Simulation summary

Within DD-PBE0 on HSE06 geometries, $\mathrm{Si_{Zr}}$ in baddeleyite (O$_{2}$Zr) (charge +1, spin 1/2, about C1 symmetry, nucleus: Zr with 7 O at 2.04 to 2.30 Å, 3.51 Å from the atom with the most spin) is found to have a C$_{Q}$(⁹¹Zr) of -25.6 MHz and an atomic spin population (Voronoi partitioning) of -0.001 electrons.
Within DD-PBE0 on HSE06 geometries, Ga on Hf's site in HfZrO4 (Pc) (polar orthorhombic phase, Hf and Zr in alternate (001) planes, charge 0, spin 1/2, about C1 symmetry, nucleus: Zr with 7 O at 2.01 to 2.36 Å, 2.36 Å from the atom with the most spin) (remark: a lower, rearranged state exists) is found to have a C$_{Q}$(⁹¹Zr) of -46.7 MHz and an atomic spin population (Voronoi partitioning) of -0.007 electrons.